{"formula": "Co", "sg": "Fm-3m, cubic", "case": "kink in the close-packed A ledge with a square microfacet on the (111) surface plane, no reconstruction, (9 7 13) vicinal surface with 8.2 Å wide terraces and a kink-kink distance of 6.1 Å, average for 9-fold coordinated Co atoms (neighbors within 2.94 Å)", "xc": "PBEsol", "displacement Δz from the ideal bulk site along the outward normal of the vicinal surface [Å]": -0.05, "average change from bulk in the lengths of bonds to neighboring atoms [%]": -1.0, "centre of gravity of the occupied d states referenced to the Fermi energy [eV]": -2.09, "magnetic moment on the atom [μB]": 1.71}
{"formula": "interstitial N2 in amorphous Ga-Zn-O (Ga:Zn = 1:5)", "case": "adjacent to a void, where the 0 charge state is an intact N2 molecule with one N coordinated to no cation and the other to Zn at 2.44 Å, E_F at the conduction band edge, with respect to gaseous N2", "xc": "HSE06", "remark": "a learned potential made the glass; not checked against measurements; without dispersion; one site in one model", "defect formation energy, q = 0 [eV]": 1.50}
{"formula": "InGaZnO4 in the amorphous phase", "case": "O atom (bonded to 1 Ga and 2 Zn; 2.55 Å from the defect) at an O vacancy holding one H (charge -1; as H on metal; the missing O was bonded to 2 In, 1 Ga and 1 Zn; nearest metals In at 1.8 Å, Zn at 1.9 Å, Ga at 2.3 Å, In at 2.6 Å and Zn at 3.0 Å)", "xc": "r²SCAN", "remark": "not checked against measurements; a learned potential made the glass; it may ionize in a larger cell; metals trap two of the electrons, and in HSE06 such forms are almost never as stable as charge +1; without the cell's charged background, about 0.2 eV higher per unit of positive charge; with the core hole its sign may differ", "O 1s binding energy shift in the initial-state approximation, relative to the O mean in the pristine film [eV]": -0.37, "initial-state O 1s core-level binding energy shift relative to the same atom in the defect-free structure [eV]": -0.09}
{"formula": "clean Mo(110) surface after addition of 21.5 F/nm²", "case": "recoil ejection of F from the surface, outermost F atom with 1 F-Mo bond to the surface, recoil along the outward surface normal, 0.84 nm² cell, 0 K", "xc": "RPBE on r2SCAN geometries", "remark": "the same calculation in r2SCAN missed its lab check on differences between elements' cohesive energies", "energy to remove a neutral F atom to infinity without relaxation [eV]": 5.17}